First-principles data

Crystal	Symmetry	System	Functional	Remark	Calculated band-gap energy [eV]
CaCdC<sub>2</sub>N<sub>4</sub>	R-3m	2 + 2 superlattice	optB88-vdW	-	2.76
Mn<sub>2</sub>CoPt<sub>9</sub>	P-3m1	-	hybrid DFT (HSE06)	not the ground state	0.00